## L12 TiPt3 (Pm-3m), substitutional Co on the Ti site (Co(Ti)), 1 in 8
r²SCAN results
spin polarization P close to the Fermi level: -14.73 %
net spin magnetization integrated over the cell: 2.745 μB
maximum atom-resolved spin moment: 2.229 μB

## Mn4CrO8 (C2/m), Zn substituting for Mn (site 2 of 3), 1 in 8
r²SCAN results
remark: not the ground state; doubtful
spin polarization P close to the Fermi level: 14.72 %